formula  space group  system  functional  remark  result
Co1 Ge2 Ir1 Ta2  No. 35  -  r²SCAN  -  Ir–neighbour distance averaged over the 8 closest atoms 2.616 angstrom
SnTeS4  Pmn21  sheet, 1 layer  rVV10  -  ionization energy 6.23 eV
Al5 B1 Ga1 Ge1 N8  No. 1  closely spaced impurity pair  GGA-PBEsol  doubtful  pair interaction energy (negative = attractive) -0.641 eV
LaCoGe3  I4mm  (100) surface, 6.5 Å film  HSE03  doubtful: it includes the strain energy of another functional's geometry  surface energy per unit area 1.10 J m-2
Na3Li3Zn2NiO6  P31m  -  r²SCAN  -  ΔH_f -1.63 eV/atom
Co5 Fe3(11-20) surface  No. 156  6.1 Å thin film  HSE  doubtful: it includes the strain energy of another functional's geometry  surface energy per unit area 0.90 J m-2
ScGaAlN3  Cmc21  Y substituting for Sc, 1 in 4  r²SCAN  -  substitutional energy 0.84 eV
As1 Se2  -  neutral As-site vacancy (V_As) in a sheet, 30-atom supercell  r²SCAN  doubtful: the moment doesn't fit the electron count, so bands are partly filled on this k-mesh  total spin magnetic moment of the cell 0.500 Bohr magnetons; maximum site-projected spin moment 0.054 Bohr magnetons